Computed values

adsorbed CF₂ on clean anatase-TiO₂(101), coverage 0.86 per nm², intact by RPBE-D3//r2SCAN+rVV10 (remark: not checked against measurements; at best metastable, as a reacted form is lower in r2SCAN+rVV10) → energy of adsorption, negative when adsorption is favorable -1.14 eV
gas-phase reaction Mo(NtBu)2(OiPr)2 → Mo(NtBu)2(OiPr) + OiPr by a collision-limit estimate on ωB97M(2)//PBE0-D3(BJ) (remark: not checked against measurements) → common logarithm of an upper bound on the high-pressure-limit rate constant in s⁻¹ at 200 °C -22.8, common logarithm of an upper bound on the high-pressure-limit rate constant in s⁻¹ at 300 °C -15.1, common logarithm of an upper bound on the high-pressure-limit rate constant in s⁻¹ at 400 °C -9.7
BN (F-43m), slip by 1/2[1-10] on (111), in the shuffle set, under 3% compressive strain along the plane's normal, counting the work against that constant stress by r2SCAN meta-GGA → modulus of the Burgers vector for this slip 2.552 Å
β-Si₃N₄(0001) surface terminated with 6.0 OH nm⁻² and 6.0 NH nm⁻², reaction O-H* + HfCl4 → O-HfCl3* + HCl at a full inhibitor layer of (dimethylamino)trimethylsilane (bound by SiMe3(NMe2) + H* → SiC3H9* + C2H7N; 2.0 per nm²), less one molecule per cell,, 1.50 nm² cell by r2SCAN+rVV10 (remark: not checked against measurements; from a constrained structure, not a true saddle; the slab has a lower form) → TS energy relative to separated reactants -0.34 eV, activation barrier from the adsorbed state 1.48 eV, change in transition-state energy due to the inhibitor (inhibited − uninhibited, most favorable site on each) -0.43 eV
cubic ZnTe, Ru(Zn) by DD-RSH-CAM → photoluminescence linewidth at 300 K for recombination of a conduction-band electron with the defect in charge state 0 0.25 eV
Rh5 cluster on freestanding monolayer MoS₂ with one in 16 top S atoms missing, unreacted with the surface by rev-vdW-DF2 (remark: the same calculation in r2SCAN+rVV10 missed its lab check) → energy of the heaped or upright form less the flat-lying form -0.14 eV
HCHO(ads) on β-Mo₂N(001) (Mo/N-term.) by r2SCAN+rVV10//rev-vdW-DF2 (remark: the same calculation in rev-vdW-DF2 missed its lab check on binding energies) → harmonic Gibbs free energy of adsorption at 10 Pa and 200 °C -1.26 eV, harmonic Gibbs free energy of adsorption at 10 Pa and 300 °C -0.99 eV, harmonic Gibbs free energy of adsorption at 10 Pa and 400 °C -0.73 eV
amorphous indium gallium zinc oxide with an atomic ratio of In:Ga:Zn = 1:1:2, In atom (bonded to 5 O; 3.08 Å from the defect) at interstitial H (charge -1; as H on metal; nearest metals Ga at 1.7 Å, In at 1.9 Å, Zn at 2.7 Å, In at 3.1 Å and Zn at 3.2 Å) by r2SCAN meta-GGA (remark: not checked against measurements; a learned potential made the glass; usually not the lowest form at this charge; without the cell's charged background, about 0.2 eV higher per unit of positive charge; with the core hole its sign may differ) → initial-state ΔBE(In 1s) vs. the In mean in the defect-free film 0.18 eV, initial-state ΔBE(In 1s) vs. the same atom without the defect 0.02 eV